Calculated properties

Formula; Space group; Functional; Result
Mg4In3Sn; Pmma; r²SCAN; "width of hyperbolic range 0.00 eV; mean interband ε2 from 800 to 2500 nm 65"
K2NdSmS4; P2/m; r2SCAN+rVV10; "hole mass (along b) 0.66 m_e; hole mass (along a) 0.67 m_e; hole mass (normal to the ab plane) 3.3 m_e"
NaBiNiO4; Imma; r2SCAN+U; distance to the next valence band of its spin 0.27 eV
Ca2NbIr4Ge3; P-4m2; r²SCAN; mean interband ε2 from 800 to 2500 nm 23
Ni12GaGe3; P4/mmm; r²SCAN; magnetic moment 0.10 μB per atom
Ag3VSeS3; R3m; r2SCAN + SOC; "valence spin splitting 4 meV; conduction spin splitting 0.00 meV"
Tl3Mg2CdF9; P-3m1; r²SCAN; distance to the next valence band 0.17 eV
ZrNi2P2; I4/mmm; r²SCAN; "interband ε2 (3 eV) 14; interband ε2 (5 eV) 7.8"